First-principles data

| formula | space group | case | measured | method | remark | total magnetic moment per atom [μB/atom] |
|---|---|---|---|---|---|---|
| CrTiHfN3 | Imm2 | - | - | LAK | - | 0.4 |
| PtNi4 | I4/m | - | - | AM05 | - | 0.6 |
| Fe9Zn2Cd | Cmmm | - | - | TM | doubtful | 0.9 |
| Pt6AuMn | Fm-3m | - | - | DFT (r2SCAN) | not the ground state | 0.7 |
| MnSe2 | P-3m1 | using the MnS2 cell parameters | MnSe2 (P-3m1): saturation moment per atom 1.3 μB (monolayer, film, approximate, MBE-grown on GaSe-seeded GaAs) | rVV10 | - | 0.8 |
| Co3N | P6_322 | - | - | DFT (r2SCAN) | - | 0.9 |
| CrAgSe4 | P2/m | - | - | PBEsol+SOC | - | 0.0 |
| KDyTe2 | R-3m | - | - | hybrid DFT (HSE06) | - | 1.2 |
| ZrV2O4 | Imma | - | - | optPBE-vdW | - | 0.0 |
| VSe2 | R3m | pressurized to 1 GPa | - | PBEsol+SOC | - | 0.3 |
| Fe5NiGa2 | I4/mmm | biaxially strained by -3% in the (100) plane, cell otherwise fixed | - | r2SCAN+rVV10 | - | 1.5 |
| CoNiTe2O2 | P4mm | -2.4% biaxial strain in the (001) plane | - | DFT (PBEsol) | - | 0.1 |
| L12 Mn3Pt | Pm-3m | -1.2% [110] uniaxial strain | - | hybrid DFT (HSE06) | - | 3.3 |
| IrWO4 | I4_1md | - | - | AM05 | - | 0.0 |
| HfIrPtNi | Pmmm | using the TiIrPtNi cell parameters | - | DFT (r2SCAN) | - | 0.2 |
| EuLa2O4I | P4/mmm | - | - | hybrid DFT (HSE06) | - | 0.8 |